We ran r2SCAN on ordered Ba0.25Sr0.75ZrO3 (Amm2) (remark: doubtful) and found that its harmonic average of the effective mass of holes over crystal directions is 1.987 m_e.
When ordered Mg1.5Zn0.5PbS2Se (P1) (+1.5% (001) biaxial strain, out-of-plane dimension fixed) is calculated with HSE06, the calculated Eg is 2.63 eV.
When CuIn3O (P4/mbm) is calculated with LDA, the C11 is 47.19 GPa, the C12 is 104.8 GPa, the C13 is 59.37 GPa, the C33 is 110.4 GPa and the C44 is -15.40 GPa.
When F14In2LuSc3 (Imm2) is calculated with HSE06+BSE, the reflectance R at λ = 589 nm is 8.020 % and the index of refraction n for 589 nm light is 1.790.
When ordered KFeAl0.5Ga0.5H6 (C2) (under biaxial strain of +1.5% in the (001) plane) is calculated with r2SCAN, the E_strained − E_unstrained is 1.123 meV atom⁻¹ and the mean in-plane stress σ∥ (positive = tensile) is 1.333 GPa.
We ran rMS-RPBEl on TaNi4Al5 (P4/mmm) (+1.5% biaxial strain in the (001) plane) and found that its density of electronic states g(E) within roughly 0.2 eV on either side of the Fermi level is 0.416 states/eV per atom and its mean in-plane stress σ∥ (positive = tensile) is 3.238 GPa.
When CoLaPtSi2 (P4/nmm) (at the lattice parameters of LaIrPtSi2) is calculated with r2SCAN, the density of electronic states g(E) within roughly 0.2 eV on either side of the Fermi level is 0.506 states/eV per atom, the spin polarisation in the vicinity of the Fermi level is 2.22 %, the GH is 55.21 GPa, the polycrystalline Young's modulus (Hill) is 142.1 GPa, the C11 is 206.4 GPa and the C12 is 55.73 GPa.
We ran HSE06+D3(BJ) on NbSe7Sn3Te (P3m1) and found that its density of electronic states g(E) within roughly 0.4 eV on either side of the Fermi level is 0.385 states/eV per atom.